First-principles data

Compound, Symmetry, Case, Functional, Shortest Br-Al interatomic distance [Å], Shortest Br-Pt interatomic distance [Å], Br offset from the closest perfect-lattice Al position (a vacancy) [Å], Br jump distance [Å]
platinum dialuminide, "Fm-3m, cubic", "Br diffusing interstitially, at rest Br takes a site of Pt and pushes that atom out, at the highest saddle for diffusion in three dimensions, Br next to 6 Al and 2 Pt, host Al displaced off the lattice sites", r2SCAN, 2.43, 2.57, 1.64, 2.61